Simulation summary

Crystal & System & Functional & Remark & Isotropic ¹⁴N hyperfine coupling a [MHz] & Axial ¹⁴N hyperfine coupling b (A∥ = a + 2b) [MHz] & Quadrupole coupling eQVzz/h of ¹⁴N [MHz] & Net spin on the atom (in its Voronoi cell) [electrons] \\
\hline
AlN (aluminium nitride) & K_Al, charge +1, spin 3/2, about C3v symmetry, nucleus: N with 3 Al at 1.82 to 1.83 Å and 1 K at 2.39 Å, 3.78 Å from the atom with the most spin & PBEsol on HSE06 geometries & a state with opposed spins is lower; the ground state is unsure & 1.50 & 3.59 & 1.03 & 0.225 \\